First-principles data

When the gas-phase reaction Ga(NMe2)2(OH) → Ga(NMe2)(OH) + NMe2 is calculated with a collision-limit estimate on CCSD(T)//PBE0-D3(BJ) (remark: not checked against measurements), the log10(k∞,max/s⁻¹) at 200 °C is -14.9, the log10(k∞,max/s⁻¹) at 300 °C is -8.9 and the log10(k∞,max/s⁻¹) at 400 °C is -4.7.
We ran RPBE ΔSCF on r²SCAN+rVV10 geometries on a Si atom (bonded to 3 C and Cl) of intact adsorbed SiMe3Cl on bare Ru(0001) surface (areal coverage of 0.99 per square nanometer) (remark: its lab check passed, but had no case like this; at best metastable, as a reacted form is lower) and found that its Si 2p3/2 XPS peak position on a Fermi-referenced binding-energy scale calibrated with one measured line is 101.20 eV.
We ran r2SCAN meta-GGA on wurtzite ZnO with Cd on 25% of the cation sites ((0001) film at +2% biaxial strain, one quasi-random Zn36Cd12O48 cell) (remark: not checked against measurements) and found that its a lattice parameter is 3.397 angstrom and its c is 5.189 angstrom.
We ran r2SCAN meta-GGA on layered hexagonal (held flat) Al0.67Sc0.33N with P on 8.33% of the anion sites (fully relaxed Al32Sc16P4N44 supercell, one special quasi-random structure) (remark: not checked against measurements) and found that its relative energy (wurtzite phase = 0) is 201.1 meV per formula unit.